{"formula": "ScZn11Al", "sg": "C2/m", "xc": "r2SCAN", "bulk modulus [GPa]": 96}
{"formula": "YSiO2N", "sg": "Cmcm", "xc": "r2SCAN", "r2SCAN Eg w/o SOC [eV]": 4.60}
{"formula": "La3Zr7Ir4", "sg": "C2/m", "xc": "r2SCAN", "absorptive part of the interband relative permittivity at 3 eV": 15, "absorptive part of the interband relative permittivity at 5 eV": 10}
{"formula": "Na2SrBr2Cl2", "sg": "C2/m", "xc": "r2SCAN+rVV10", "ΔHf [eV/atom]": -2.20}
{"formula": "MnPdRh2S8", "sg": "P2/m", "xc": "r2SCAN", "resistivity × MFP, worst axis [×10⁻¹⁶ Ω m²]": 29.9, "current spin polarization [%]": -28}
{"formula": "Ca2PdPtZn", "sg": "Imm2", "xc": "r2SCAN", "bulk modulus [GPa]": 78}
{"formula": "Bi4V2O11", "sg": "P1", "xc": "r2SCAN+rVV10", "convex hull distance ΔE_hull [meV atom⁻¹]": 100, "atomization energy per atom [eV/atom]": 4.86, "calculated density [g/cm3]": 6.43, "formation energy with SOC [eV/atom]": -1.726}
{"formula": "Pb2OsF8", "sg": "P-1", "xc": "r2SCAN+rVV10", "convex hull distance ΔE_hull [meV atom⁻¹]": 36, "atomization energy per atom [eV/atom]": 4.29, "calculated density [g/cm3]": 8.14, "formation energy with SOC [eV/atom]": -2.238}
{"formula": "C16H19NO2", "sg": "C2", "xc": "r2SCAN+rVV10", "convex hull distance ΔE_hull [meV atom⁻¹]": 123, "atomization energy per atom [eV/atom]": 4.88, "calculated density [g/cm3]": 1.28}
{"formula": "Pd3GaSn2", "sg": "Cmcm", "xc": "r2SCAN", "N(EF) [per eV per atom]": 0.34}
{"formula": "Ca5La", "sg": "P-6m2", "xc": "r2SCAN", "d(log moment)/d(log volume)": 0.22, "bulk modulus B [GPa]": 18.9}
{"formula": "SrPbF4", "sg": "P4/mmm", "xc": "r2SCAN", "calculated minimum direct band gap with spin-orbit coupling [eV]": 5.09}
{"formula": "C7H8O9PbS", "sg": "P-1", "xc": "r2SCAN+rVV10", "elastic constant C45 [GPa]": -6.2, "elastic constant C46 [GPa]": -1.5, "elastic constant C56 [GPa]": 2.1}
{"formula": "KBa4U3O12", "sg": "Im-3m", "xc": "r2SCAN+U", "U–O nearest-neighbor distance [Å]": 1.99, "K–O nearest-neighbor distance [Å]": 2.46, "Ba–O nearest-neighbor distance [Å]": 3.15}
{"formula": "Ti4SbN2S", "sg": "P-6m2", "xc": "r2SCAN", "σ_abs/V for a small spherical nanoparticle in water at λ = 400–700 nm [μm²/μm³]": 20, "σ_abs/V for a small spherical nanoparticle in water at λ = 700–1350 nm [μm²/μm³]": 4.5}
{"formula": "Cs2CuHgF6", "sg": "I4/mmm", "xc": "r2SCAN+U", "μ_0M_s [T]": 0.066}